| compound | symmetry | case | theory | remark | result |
|---|---|---|---|---|---|
| clean (110) surface of tungsten | - | reaction Hf(NO3)4 → HfN4O12* (with its ring open) at a full inhibitor layer of butanethiol (bound by BuSH → C4H9* + S* + ½ H2; 2.7 per nm²), 1.48 nm² cell, gas at 10 Pa | transition-state theory on optB88-vdW//r²SCAN+rVV10 | not checked against measurements; a product has no bond to the surface, and might desorb; an upper limit; its electronic state is in doubt; other bonds change too; the adsorbed precursor is ionized, so this holds only at about one per cell; with estimated vibrations | log10 of the site-normalised net rate (s⁻¹) at 150 °C, parallel reactions not considered 4.1; log10 of the site-normalised net rate (s⁻¹) at 250 °C, parallel reactions not considered 4.0; log10 of the site-normalised net rate (s⁻¹) at 350 °C, parallel reactions not considered 4.0 |
| a-TiO2 (4.1 OH/nm²) | - | reaction O-H* + HfCp2Me2 → O-Hf(C5H5)2Me* + CH4 (HfCp2Me2 = bis(cyclopentadienyl)dimethylhafnium), 1.46 nm² cell | HSE06-D3(BJ)//r²SCAN+rVV10 | r2SCAN+rVV10 missed its lab check on barriers; one patch of a glass that a learned potential made | ETS − EIS, with the adsorbed state as initial state (IS) 0.41 eV; ΔETS (vs. separated reactants) -0.96 eV |
| clean (0001) surface of ruthenium | - | reaction Ta(NtBu)(NMe2)3 → C10H26N4Ta* + H* (by C-H scission; Ta(NtBu)(NMe2)3 = (tert-butylimido)tris(dimethylamido)tantalum), 1.01 nm² cell | rev-vdW-DF2//r²SCAN+rVV10 | r2SCAN+rVV10 missed its lab check on barriers; crowded by its periodic images | ETS − EIS, with the adsorbed state as initial state (IS) 0.50 eV; ΔETS (vs. separated reactants) -2.78 eV |
| diamond cubic silicon | Fd-3m, #227 | Fe at an interstitial site, charge +1, spin 3/2, about C3v symmetry, nucleus: Si with 4 Si at 2.33 to 2.35 Å, 4.8 Å from the atom with the most spin | DD-PBE0 on HSE06 geometries | - | spin density integrated over the atom's Voronoi cell 0.030 electrons |
| ZrO2 in the tetragonal P42/nmc phase with 6.25% lanthanum and 6.25% tantalum substitution on the cation sublattice | - | stress-free, one quasi-random Zr28La2Ta2O64 cell | hybrid DFT (HSE06) | not checked against measurements | calculated band gap Eg (counting any defect levels) 5.61 eV |
| CrF3⁻ formation by electron attachment to gas-phase CrF4 with loss of a neutral fluorine atom | - | - | B2GP-PLYP-D3(BJ)//ωB97X-D3(BJ) | not checked against measurements | thermodynamic threshold (T = 0 K) 1.28 eV |
| β-ZrF4(-111) | - | reaction Zr* + 4 F* + PMe3(g) → Zr vacancy + ZrF4(PMe3)(g) at a top Zr atom (originally bonded to 6 F), 1.80 nm² cell | RPBE//r²SCAN+rVV10 | not checked against measurements | ΔE_overall per atom removed 0.01 eV |
| 4H-silicon carbide | - | I incorporated on the C sublattice, 4H polytype, hexagonal (h) C site, charge +3, no free-carrier scattering, 1e20 defects/cm³, averaged over directions | r²SCAN + T-matrix and Boltzmann transport | this method missed its lab check on dopants that give free carriers | lattice thermal conductivity κL at 300 K in the mass-only approximation for defect scattering 153 W/(m K) |
| wurtzite AlN alloyed with Lu at 33.3% of the cation sites | - | (0001) film at +1% biaxial strain, one quasi-random Al32Lu16N48 cell | DFT (r2SCAN) | not checked against measurements | vL along c at constant D 6.56 km s⁻¹ |
| CHCNCH adsorbed on the Al/Ir-terminated IrAl(110) surface | - | - | r²SCAN+rVV10//rev-vdW-DF2 | the same calculation in rev-vdW-DF2 missed its lab check | formation energy w.r.t. CH4(g) + NH3(g) + H2(g) 5.13 eV |
| non-crystalline In–Ga–Zn oxide with [In]:[Ga]:[Zn] = 1:1:2 | - | O atom (bonded to 2 In and 1 Ga; 2.83 Å from the defect) at interstitial H (charge -1; as H on metal; nearest metals Ga at 1.6 Å, Zn at 2.1 Å, Ga at 2.6 Å, Zn at 2.7 Å and Ga at 3.1 Å) | HSE06 on r²SCAN geometries | such values missed their lab check; a learned potential made the glass; usually not the lowest form at this charge | ¹⁷O C_Q 5.59 MHz |
| elementary step AlH(CH2CHCH2)* → AlH* + CH2CHCH2* on CoAl(110) with mixed Al/Co termination | - | - | harmonic transition-state theory on optB88-vdW//rev-vdW-DF2 | the same calculation in rev-vdW-DF2 missed its lab check on barriers; the barrier may be too low, as DFT didn't follow the whole path | 200 °C forward rate constant, log10(k/s⁻¹) 4.0; 300 °C forward rate constant, log10(k/s⁻¹) 5.7; 400 °C forward rate constant, log10(k/s⁻¹) 7.0; log10 of the reverse rate constant in s⁻¹ at 300 °C, per site at unit coverages 3.6 |